| compound | symmetry | case | functional | remark | result |
|---|---|---|---|---|---|
| InSbS4 | P2/m | - | hybrid DFT (HSE06) | - | computed lowest direct band-gap energy E_dir 1.517 eV |
| V2WRh | P4/mmm | (110) face, 4.3-Å-thick slab | vdW-DF2 | doubtful: it includes the strain energy of another functional's geometry | specific surface energy 1.97 J m-2 |
| Ti3Sb | Pm-3n | - | DFT (r2SCAN) | - | average DOS within approximately ±0.4 eV of the Fermi level 1.403 states/eV per atom |
| Ga3AlN3P | Pm | silicon atom occupying a gallium lattice site (site 1 of 3), 1 out of 12 | hybrid DFT (HSE06) | doubtful: it includes the strain energy of another functional's geometry | substitution energy 0.79 eV |
| VZn8 | I4/mmm | - | HISS | - | cell volume per atom 14.7 Å³/atom |
| Ga5AlNP5 | Pm | neutral Li interstitial, 24-atom cell | DFT (r2SCAN) | - | largest displacement magnitude among host-lattice atoms 0.166 angstrom |
| MgGa5 | C2/m | (100) face, 9.1-Å-thick slab | DFT (PBEsol) | - | electron work function 4.11 eV |
| AlGeTe3 | P-31m | two-dimensional (2D) nanosheet, 1 ML | rVV10 | - | electron effective mass 0.09 mₑ |
| CoGaGe | Pnma | iridium atom occupying a cobalt lattice site, 1 out of 8 | hybrid DFT (HSE06) | - | average DOS within approximately ±0.4 eV of the Fermi level 0.323 states/eV per atom |
| Ta3W4Cr | P4/mmm | vanadium atom occupying a tungsten lattice site (14-fold site), 1 out of 16 | r²SCAN+SOC | - | substitution energy 0.05 eV |
| WAs2 | C2/m | (010) face, 6.6-Å-thick slab | DFT (PBEsol) | - | electron work function 4.79 eV |
| BaSr2Ag12 | Fmmm | - | DFT (r2SCAN) | - | average DOS within approximately ±0.4 eV of the Fermi level 0.324 states/eV per atom; enthalpy of mixing ΔH_mix from the I4/mmm end members SrAg4 and BaAg4 4.613 meV per atom |
| YP5 | P21/m | strontium atom occupying an yttrium lattice site, 1 out of 6 | WC | doubtful: it includes the strain energy of another functional's geometry | substitution energy 1.28 eV |
| Sr3RhN3 | P63/m | neutral native strontium interstitial, 28-atom supercell | HSEsol | - | average DOS within approximately ±0.4 eV of the Fermi level 0.244 states/eV per atom |
| Ti3V2N4 | C2/m | (001) face, 12.4-Å-thick slab | DFT (LDA) | - | electron work function 3.61 eV |
| Pt5Ni7 | C2/m | - | SevenNet-0 (machine-learned potential) | without LO-TO splitting | ω_max(Γ) 235 cm^-1 |